Simulation summary

When the reaction Ir(hfac)(CO)2* → Ir(CO)2* + hfac* on Ir(211) precovered with 7.7 NH per nm² (1.82 nm² cell, hfac: hexafluoroacetylacetonate) is calculated with harmonic transition-state theory on RPBE//rev-vdW-DF2 (remark: the barrier may be far too high, as the path may not begin at the reactant's lowest pose; DFT didn't follow the whole path; may be too fast, as any rise to the separated fragments isn't counted), the log10 of the reactive sticking coefficient at 300 °C, neglecting site blocking by the layer is -12.8.

When CH3CH(CH3)OH(a) → CH3C(CH3)OH(a) + H(a) on the Ru(0001) surface with a preadsorbed fluorine density of 11.8 atoms/nm² (1.02 nm² cell) is calculated with harmonic transition-state theory on r2SCAN+rVV10//rev-vdW-DF2 (remark: the same calculation in rev-vdW-DF2 missed its lab check on clean surfaces' barriers; the barrier may be too high, as the path starts above the reactants' lowest state; the barrier may be too low, as DFT didn't follow the whole path; any barrier to entering the layer is left out; may be too fast, as any rise to the separated fragments isn't counted), the log10 of the reactive sticking coefficient at 300 °C, neglecting site blocking by the layer is -0.6.

When the reaction Rh(MeCp)(chd)* → Rh(MeCp)* + chd* on Rh(211) precovered with 7.9 O per nm² (1.78 nm² cell, chd: 1,3-cyclohexadiene) is calculated with harmonic transition-state theory on optB88-vdW//rev-vdW-DF2 (remark: the same calculation in rev-vdW-DF2 missed its lab check on clean surfaces' barriers; the barrier may be too high, as the path starts above the reactants' lowest state; the surface itself rearranges; the layer rearranges into a higher form than its reference, and a lower one may exist; may be too fast, as any rise to the separated fragments isn't counted), the log10 of the reactive sticking coefficient at 300 °C, neglecting site blocking by the layer is -2.9.

When the decomposition of surface-bound MoOCl4 to surface-bound MoCl4 and O on Mo(321) with 7.2 coadsorbed CO per nm² (1.11 nm² cell) is calculated with harmonic transition-state theory on optB88-vdW//rev-vdW-DF2 (remark: the same calculation in rev-vdW-DF2 missed its lab check on clean surfaces' barriers; the saddle has no imaginary mode on a rigid slab; the layer rearranges into a higher form than its reference, and a lower one may exist; any barrier to entering the layer is left out; may be too fast, as any rise to the separated fragments isn't counted; further bonds break past the saddle), the log10 of the reactive sticking coefficient at 300 °C, neglecting site blocking by the layer is 0.0.

When SiH2I2* → SiHI2* + H* on the Si-terminated CoSi2(111) surface with 1.8 PF3/nm² preadsorbed (1.12 nm² cell) is calculated with harmonic transition-state theory on r2SCAN+rVV10//rev-vdW-DF2 (remark: the same calculation in rev-vdW-DF2 missed its lab check on clean surfaces' barriers; any barrier to entering the layer is left out), the log10 of the reactive sticking coefficient at 300 °C, neglecting site blocking by the layer is -2.3.

We ran harmonic transition-state theory on rev-vdW-DF2 on SiH2Cl2* → SiHCl2* + H* on the Si-terminated TaSi2(10-12) surface with 7.9 CH3O/nm² preadsorbed (1.53 nm² cell) (remark: this method missed its lab check on clean surfaces' barriers; the layer has a lower arrangement that the search missed; the surface itself rearranges; counts from the reactant's rearranged layer; the top may be too high, as its layer is in a higher form than the reactant's; the search may have missed a lower arrangement of the layer; may include a further rebuilding of the surface; the barrier may be too low, as DFT didn't follow the whole path) and found that its log10 of the reactive sticking coefficient at 300 °C, neglecting site blocking by the layer is -8.0.